Simulation summary

Hf2TiPt3Zn3 (space group P63/mmc), gap: HSE06 / Meep, on r2SCAN / mask-induced best-focus difference between two pitches: 6.1 nm / dense-line contrast of the mask: 95.6 %
Ta8WRe3Au12 (space group P4/mmm), gap: HSE06 / Meep, on r2SCAN / mask-induced best-focus difference between two pitches: 7.7 nm / dense-line contrast of the mask: 92.9 %
Ta2BBi (space group Cmcm), gap: HSE06 / Meep, on r2SCAN / mask-induced best-focus difference between two pitches: 7.0 nm / dense-line contrast of the mask: 94.1 %
Li2Ag4Te3 (space group P-3m1), gap: HSE06 / Meep, on r2SCAN+D4 with the gap of HSE06 / mask-induced best-focus difference between two pitches: 8.7 nm / dense-line contrast of the mask: 93.8 %